Within r²SCAN, Li2BeSiTe4 (space group I-4) (at 6 GPa) is found to have a static dielectric constant ε0 of 8.0.

InSnCu4 (space group F-43m) was studied in r²SCAN (remark: without LO-TO splitting), where its highest phonon wavenumber at q = 0 (without LO–TO splitting) equals 279 cm-1.

Within r²SCAN+rVV10, W4Se5Te3 (space group P3m1) (+1% uniaxial strain along [1-100]) is found to have an a of 3.408 Å, a cell length c of 27.08 Å, a calculated density of 9.278 g/cm3, an avg. NN distance rNN of 2.598 Å, a minimum distance from W to its nearest neighbors of 2.541 Å and a longest W–neighbour distance in the first coordination sphere of 2.712 Å.

Within MS2, NbNi3 (space group Pm-3m) is found to have a net spin moment of 0.23 μB per atom.

Within r²SCAN, ordered Hg0.25Mg0.75S0.5Te0.5 (space group P3m1) is found to have a volume per atom of 28.4 Å³ per atom.

Within BLYP, Sc4Co (space group I4/m) (+1% biaxial strain parallel to (100)) is found to have a mean density of states in a window of roughly ±0.2 eV centred on EF of 1.275 states/eV per atom.

Within GGA-PBEsol, Sb4AlN5 (space group R3m) (on the lattice of In4AlN5) (remark: without LO-TO splitting) is found to have a highest phonon wavenumber at q = 0 (without LO–TO splitting) of 654 cm-1.

Al2Ge2O7 (space group C2/m) was studied in GGA-PBEsol (remark: doubtful), where its reciprocal of the direction-averaged inverse hole effective mass equals 1.822 m0.

Ca2CuSi (space group Fm-3m) was studied in PET-OMAD-S (machine-learned potential) (remark: without LO-TO splitting), where its highest phonon wavenumber at q = 0 (without LO–TO splitting) equals 239 cm-1.

Au2HPS4 (space group P1) (same cell size and shape as Ag2HPS4) was studied in HSE06, where its calculated direct band gap equals 2.118 eV.

Within GGA-PBEsol, RbY2TlSe4 (space group P-6m2) is found to have a formation enthalpy of -1.56 eV atom⁻¹.

Within GGA-PBEsol, V5Si (space group Cmmm) (remark: without LO-TO splitting) is found to have a highest phonon wavenumber at q = 0 (without LO–TO splitting) of 393 cm-1.

Within GGA-PBEsol, Li2MgIn (space group Fm-3m) is found to have a formation enthalpy of -0.25 eV atom⁻¹.

MoNi3Al2 (space group P4/mmm) was studied in BEEF-vdW, where its incompressibility equals 178 GPa.

Within r²SCAN, CdZn3TeS3 (space group Amm2) is found to have a formation enthalpy of -0.75 eV atom⁻¹.

Within r²SCAN, Ba4Pt4ZnCd3 (space group Imm2) is found to have a mean density of states in a window of roughly ±0.4 eV centred on EF of 0.434 states/eV per atom, a max. Γ phonon freq. (computed cell) of 161.4 cm-1 and an energy relative to the composition-weighted average of BaPtZn and BaPtCd in their P63/mmc forms of 4.782 meV atom⁻¹.

Within r²SCAN, VCrPt4 (space group Pmmm) (+3% uniaxial strain along [010], other dimensions held) (remark: doubtful) is found to have a lowest optical-branch frequency at the BZ center (negative for an imaginary mode) of 57.15 cm-1.

Within HSE06, Hf2N2Se (space group P63/mmc) (-0.75% biaxial strain parallel to (0001)) is found to have a volume per atom of 14.8 Å³ per atom.

FeB-type TiSi (space group Pnma) was studied in N12-SX, where its calculated bandgap equals 0.00 eV. Experiment gives it a band gap of 0 eV (metallic, no gap).

Y2Ir2In (space group Immm) was studied in HSE06, where its formation enthalpy equals -0.88 eV atom⁻¹.

Within GGA-PBEsol, IrNiSi2 (space group Pmn21) is found to have a mean density of states in a window of roughly ±0.2 eV centred on EF of 0.171 states/eV per atom, a Hill-averaged shear modulus GH of 108.0 GPa, a VRH-averaged elastic modulus E of 276.2 GPa, a ν_VRH of 0.279, a polycrystalline P-wave velocity of 6.021 km/s and a vt (polycrystal) of 3.334 km/s.

Within DD-PBE0, LiZrPtGa (space group F-43m) (+1.5% biaxial strain in the (001) plane) is found to have a calculated direct band gap of 1.924 eV.

Within GGA-PBEsol, HfRu3N4 (space group Pm-3m) (remark: doubtful: two programs disagree under PBEsol) is found to have a formation enthalpy of 0.02 eV atom⁻¹.

LaInSe3 (space group Pnma) was studied in optB88-vdW (remark: doubtful: it includes the strain energy of another functional's geometry), where its formation enthalpy equals -1.28 eV atom⁻¹.